second intermediate in the aqueous cleavage of the Ge-H bond of Ge(SiH3)F2-H (a cluster model of SiGe) by HF2⁻, 3 further explicit waters, etchant at 1 mol/L, associative path; at this point: adduct by B3LYP-D4/C-PCM -> length of the Ge–H bond to the leaving group 1.537 Å
gaseous GeHI3⁺, doublet, rearranged, cation of: triiodogermane by ωB97X-D3(BJ) -> R_Ge–H 1.519 Å, shortest Ge–I distance 2.410 Å
first intermediate in the aqueous cleavage of the Ge-H bond of GeH(SiH3)(OH)-H (a cluster model of SiGe) by OH⁻, 3 further explicit waters, etchant at 1 mol/L, associative path; at this point: adduct by B3LYP-D4/C-PCM -> length of the Ge–H bond to the leaving group 1.537 Å
second transition state in the aqueous cleavage of the Ge-H bond of Ge(SiH3)2F-H (a cluster model of SiGe) by F⁻, 3 further explicit waters, etchant at 1 mol/L, associative path; at this point: Ge-F forms, Ge-H breaks and 2 H transfers by B3LYP-D4/C-PCM -> length of the Ge–H bond to the leaving group 1.991 Å, imaginary-mode frequency ν$_{i}$ (magnitude) 959 cm⁻¹
the transition state in the aqueous cleavage of the Ge-H bond of GeH(GeH3)2-H (a cluster model of germanium) by H2F3⁻, 3 further explicit waters, etchant at 1 mol/L, direct path with no adduct; at this point: Ge-F forms, Ge-H breaks and H transfer by B3LYP-D4/C-PCM -> length of the Ge–H bond to the leaving group 1.934 Å, imaginary-mode frequency ν$_{i}$ (magnitude) 506 cm⁻¹, length of the partially formed Ge-F bond 2.015 Å, ∠(incoming group···central atom–leaving group) 175 °
second transition state in the aqueous cleavage of the Ge-H bond of Ge(GeH3)2(OH)-H (a cluster model of germanium) by HF2⁻, 3 further explicit waters, etchant at 1 mol/L, associative path; at this point: Ge-H breaks and H transfer by B3LYP-D4/C-PCM -> length of the Ge–H bond to the leaving group 1.934 Å, imaginary-mode frequency ν$_{i}$ (magnitude) 429 cm⁻¹
the first transition state in the aqueous oxidation of the Ge-H bond of GeH(SiH3)F-H (a cluster model of SiGe) by H2O2, 3 further explicit waters, etchant at 1 mol/L, multistep oxidation; at this point: Ge-O forms and 2 H transfers by B3LYP-D4/C-PCM -> length of the Ge–H bond to the leaving group 1.538 Å, imaginary-mode frequency ν$_{i}$ (magnitude) 519 cm⁻¹, length of the partially formed Ge-O bond 2.048 Å, ∠(incoming group···central atom–leaving group) 89 °
gaseous GeH2I⁻, singlet, anion of: iodogermyl radical by ωB97X-D3(BJ) -> r(Ge-H) (center to ligand) 1.600 Å, R_Ge–I 2.702 Å, bond angle ∠(H–Ge–H) 92 °, θ(H–Ge–I) 93 °
gaseous GeHBr3⁺, doublet, cation of: tribromogermane by ωB97X-D3(BJ) -> R_Ge–H 1.514 Å, smallest germanium–bromine internuclear separation (central atom to ligand) 2.207 Å, max. central atom-ligand distance d(Ge-Br) 2.332 Å, smallest angle subtended at germanium by two bonded bromine atoms 77 °, max. bond angle Br-Ge-Br 113 °, minimum bond angle θ(Br–Ge–H) 112 °
first transition state in the aqueous cleavage of the Ge-H bond of Ge(SiH3)(OH)2-H (a cluster model of SiGe) by water, 3 further explicit waters, in pure water, associative path; at this point: Ge-O forms and 2 H transfers by B3LYP-D4/C-PCM -> length of the Ge–H bond to the leaving group 1.540 Å, imaginary-mode frequency ν$_{i}$ (magnitude) 768 cm⁻¹, length of the partially formed Ge-O bond 2.030 Å, ∠(incoming group···central atom–leaving group) 84 °
transition state in the aqueous oxidation of the Ge-H bond of GeH(GeH3)2-H (a cluster model of germanium) by H2O2 with HF, 3 further explicit waters, etchant at 1 mol/L, its parts already together, one-step oxidation; at this point: Ge-O forms, H-O forms, Ge-H breaks, O-O breaks and H transfer by B3LYP-D4/C-PCM -> length of the Ge–H bond to the leaving group 1.645 Å, imaginary-mode frequency ν$_{i}$ (magnitude) 968 cm⁻¹, length of the partially formed Ge-O bond 2.984 Å, ∠(incoming group···central atom–leaving group) 10 °
the gas-phase silylation GeH4 + Si2H6 → GeH3SiH3 + SiH4 by ωB97X-D3(BJ) -> first reactant's reacting Ge–H bond length 1.53 Å, Ge–H Mayer bond order in the first reactant (reacting bond) 0.96, Hirshfeld charge of Ge in the first reactant 0.24 e, reacting Si–Si bond distance in reactant 2 2.33 Å, Mayer bond order of the reacting Si–Si bond in the second reactant 0.95, net atomic charge of the reacting Si in reactant 2 by Hirshfeld partitioning 0.2 e
gaseous GeH(NMe2)2⁺, singlet, cation of: bis(dimethylamido)hydridogermanium by ωB97X-D3(BJ) -> r(Ge-H) (center to ligand) 1.516 Å, r(Ge-N) (center to ligand) 1.746 Å, minimum bond angle θ(H–Ge–N) 117 °, largest hydrogen–germanium–nitrogen bond angle 118 °, bond angle ∠(N–Ge–N) 125 °
the third transition state in the aqueous cleavage of the Ge-H bond of Ge(GeH3)F2-H (a cluster model of germanium) by HF2⁻, 3 further explicit waters, etchant at 1 mol/L, associative path; at this point: Ge-H breaks and H transfer by B3LYP-D4/C-PCM -> length of the Ge–H bond to the leaving group 1.798 Å, imaginary-mode frequency ν$_{i}$ (magnitude) 710 cm⁻¹
second transition state in the aqueous oxidation of the Ge-H bond of Ge(SiH3)2F-H (a cluster model of SiGe) by H2O2, 3 further explicit waters, etchant at 1 mol/L, multistep oxidation; at this point: Ge-O forms, H-O forms, Ge-H breaks and O-O breaks by B3LYP-D4/C-PCM -> length of the Ge–H bond to the leaving group 1.623 Å, imaginary-mode frequency ν$_{i}$ (magnitude) 760 cm⁻¹
GeH(GeH$_{3}$)(OH)–H in an aqueous environment, reactant state, dash marks the bond to be attacked by B3LYP-D4/C-PCM -> length of the Ge–H bond to the leaving group 1.545 Å